Calculated properties

Compound & Space group & Method & m$_e$* [mₑ] \\
\hline
Al$_3$PAs$_2$ & P3m1 & PBE & 0.33 \\